Simulation summary

Crystal & Symmetry & System & Functional & Quadrupolar coupling constant C$_{Q}$ for nitrogen-14 [MHz] & ∫(ρ↑ − ρ↓) dV over the atom's Voronoi cell [electrons] \\
\hline
wurtzite aluminum nitride & P6$_{3}$mc & point defect Ta$_{\mathrm{Al}}$, charge 0, spin 1, about C3v symmetry, nucleus: N with 3 Al at 1.87 to 1.88 Å and 1 Ta at 2.21 Å, 2.21 Å from the atom with the most spin & r2SCAN on HSE06 geometries & 0.43 & 0.079 \\
h-boron nitride & P6$_{3}$/mmc & (Al$_{\mathrm{B}}$–B$_{\mathrm{N}}$) defect complex, at the measured lattice, charge -1, spin 1/2, about Cs symmetry, nucleus: N with 3 B at 1.42 to 1.53 Å, 2.62 Å from the atom with the most spin, mean of 2 alike & r2SCAN on HSE06 geometries & -0.78 & 0.025 \\